{"formula": "NiAs-type MgTe", "sg": "P6_3/mmc", "case": "tellurium-site germanium, 2.78% Ge doping", "xc": "PBEsol+SOC", "total magnetization of the cell [μB]": 1.968, "largest on-site spin moment [μB]": 0.405, "maximum on-site orbital magnetic moment (absolute value) [μB]": 0.008}
{"formula": "scheelite-type MoO4Sr", "case": "strontium-site hafnium, 1-in-4 replacement", "xc": "MS2", "total magnetization of the cell [μB]": 2, "largest on-site spin moment [μB]": 0.675}
{"formula": "NbVO5", "sg": "C2/m", "case": "Mo substituting for Nb, 1 in 6", "xc": "DFT (PBEsol)", "total magnetization of the cell [μB]": 0.999, "largest on-site spin moment [μB]": 0.546}
{"formula": "GaIn5S2Se4", "sg": "P3m1", "case": "sulfur-site chlorine (site 2 of 2), 1-in-6 replacement", "xc": "rVV10", "remark": "doubtful", "total magnetization of the cell [μB]": 0.206, "largest on-site spin moment [μB]": 0.015}
{"formula": "Al3As5Ga2", "sg": "Cm", "case": "neutral arsenic vacancy (site 1 of 5), calculated in a cell of 30 atoms", "xc": "DFT (r2SCAN)", "remark": "doubtful", "total magnetization of the cell [μB]": 0.333, "largest on-site spin moment [μB]": 0.049}
{"formula": "M-type LuTaO4", "sg": "C2/c", "case": "Re substituting for Lu, 1 in 4", "xc": "optB86b-vdW", "total magnetization of the cell [μB]": 2, "largest on-site spin moment [μB]": 1.661}
{"formula": "BaCaO2", "sg": "Pnma", "case": "barium-site scandium, 1-in-8 replacement", "xc": "r2SCAN+D3(BJ)", "total magnetization of the cell [μB]": 1, "largest on-site spin moment [μB]": 0.065}
{"formula": "Ac2MnNiO6", "sg": "C2/m", "case": "neutral Ni vacancy, 40-atom cell", "xc": "r2SCAN+rVV10", "total magnetization of the cell [μB]": 16, "largest on-site spin moment [μB]": 2.696}
{"formula": "Cu2NiO4Sn", "sg": "P2/m", "case": "copper-site cobalt (site 2 of 2), 12.5% Co doping", "xc": "PBEsol+U", "total magnetization of the cell [μB]": 10, "largest on-site spin moment [μB]": 2.088}
{"formula": "AsEuRbS3", "sg": "P2_1/c", "case": "rubidium-site sodium, 1-in-4 replacement", "xc": "DFT (PBEsol)", "total magnetization of the cell [μB]": 28, "largest on-site spin moment [μB]": 6.782}
{"formula": "AlO6Y3", "sg": "R-3", "case": "neutral lithium interstitial defect, calculated in a cell of 40 atoms", "xc": "hybrid DFT (HSE06)", "remark": "doubtful", "total magnetization of the cell [μB]": 0.000, "largest on-site spin moment [μB]": 0.000}
{"formula": "chalcopyrite CdSiAs2", "sg": "I-42d", "case": "Ru substituting for Cd, 1 in 10", "xc": "DFT (r2SCAN)", "total magnetization of the cell [μB]": 2, "largest on-site spin moment [μB]": 1.153}
{"formula": "Ca2Li4MgN6Si2", "sg": "C2/m", "case": "lithium-site lead, 1-in-12 replacement", "xc": "r2SCAN+rVV10", "total magnetization of the cell [μB]": 1, "largest on-site spin moment [μB]": 0.082}
{"formula": "stannite-type CdCu2GeTe4", "case": "copper-site chromium, 1-in-8 replacement", "xc": "MS0", "remark": "doubtful: the moment doesn't fit the electron count, so bands are partly filled on this k-mesh", "total magnetization of the cell [μB]": 4.63, "largest on-site spin moment [μB]": 3.965}
{"formula": "Li8TeSe3O16", "sg": "P2", "case": "neutral Li vacancy (site 3 of 5), 28-atom cell", "xc": "WC", "total magnetization of the cell [μB]": 1}
{"formula": "CrF6LiSr", "sg": "P312", "case": "neutral strontium self-interstitial, calculated in a cell of 27 atoms", "xc": "DFT (PBEsol)", "total magnetization of the cell [μB]": 11}
{"formula": "Ga6PAs2Sb3", "sg": "P3m1", "case": "neutral H interstitial, 36-atom cell", "xc": "PBEsol+D3(BJ)", "remark": "doubtful", "total magnetization of the cell [μB]": 0.363, "largest on-site spin moment [μB]": 0.043}
{"formula": "wurtzite CdSe", "sg": "P6_3mc", "case": "cadmium-site niobium, 25% Nb doping", "xc": "rSCAN", "remark": "doubtful: the moment doesn't fit the electron count, so bands are partly filled on this k-mesh", "total magnetization of the cell [μB]": 2.392, "largest on-site spin moment [μB]": 1.553}
{"formula": "Cs2Mn3Te4", "sg": "Ibam", "case": "tellurium-site bismuth, 1-in-16 replacement", "xc": "DFT (r2SCAN)", "remark": "not the ground state", "total magnetization of the cell [μB]": 59, "largest on-site spin moment [μB]": 4.585}
{"formula": "Cd4MnSe4Te", "sg": "I-4", "case": "tellurium-site iodine, 1-in-4 replacement", "xc": "DFT (r2SCAN)", "remark": "doubtful: the moment doesn't fit the electron count, so bands are partly filled on this k-mesh", "total magnetization of the cell [μB]": 19.25, "largest on-site spin moment [μB]": 4.413}
{"formula": "2H-YCuO2", "sg": "P63/mmc", "case": "Ta substituting for Y, 12.5% Ta", "xc": "PBEsol+SOC", "remark": "doubtful", "total magnetization of the cell [μB]": 0.219, "largest on-site spin moment [μB]": 0.281, "maximum on-site orbital magnetic moment (absolute value) [μB]": 0.001}
{"formula": "I2Se2Zr", "case": "selenium-site arsenic (site 1 of 2) in a sheet, 1-in-12 replacement", "xc": "WC", "total magnetization of the cell [μB]": 1, "largest on-site spin moment [μB]": 0.355}
{"formula": "As2CuFe2H2O10", "sg": "P-1", "case": "neutral copper self-interstitial, calculated in a cell of 34 atoms", "xc": "vdW-DF-cx", "remark": "not the ground state; doubtful: the moment doesn't fit the electron count, so bands are partly filled on this k-mesh", "total magnetization of the cell [μB]": 17.61, "largest on-site spin moment [μB]": 3.948}
{"formula": "beta′-MoO3", "case": "molybdenum-site tin (site 1 of 2), 1-in-8 replacement", "xc": "DFT (PBEsol)", "remark": "doubtful: the moment doesn't fit the electron count, so bands are partly filled on this k-mesh", "total magnetization of the cell [μB]": 1.333, "largest on-site spin moment [μB]": 0.118}